Calculated properties

Formula & Symmetry & Case & Functional & Remark & Result \\
\hline
Ga1 P1 & F$\bar{4}$3m, no. 216 & P recoil, struck atom bonded to 4 Ga, 17.2 eV transferred, single event, 144 atoms per cell, 0 K, initial momentum along [0.17 -1 0.01], 48° off the direction to a bonded atom, Ga lying 4.2 Å downrange at a lateral offset of 1.6 Å & r²SCAN molecular dynamics & - & recoil atom kinetic energy after 4.38 fs 15.93 eV; recoil atom kinetic energy after 5.51 fs 15.26 eV; recoil atom kinetic energy after 7.85 fs 13.66 eV; recoil atom kinetic energy after 11.63 fs 11.22 eV; recoil atom kinetic energy after 17.23 fs 9.35 eV; recoil atom kinetic energy after 26.35 fs 8.08 eV \\
Ga1 Sb1 & F$\bar{4}$3m, no. 216 & Ga recoil, single 14.3 eV recoil event, 4 Sb nearest neighbours, 144-atom supercell at 0 K, initial velocity ~3° from [111] and 3° from the vector to one of those neighbours, aimed to miss the Sb atom 2.6 Å ahead by 0.1 Å & r²SCAN molecular dynamics & the pseudopotentials are a few % off in the closest collision & recoil atom kinetic energy after 58.69 fs 2.13 eV; recoil atom kinetic energy after 86.17 fs 1.76 eV; recoil atom kinetic energy after 134.44 fs 1.19 eV; recoil atom kinetic energy after 193.45 fs 0.61 eV; recoil atom kinetic energy after 290.95 fs 0.34 eV; recoil atom kinetic energy after 434.54 fs 1.86 eV \\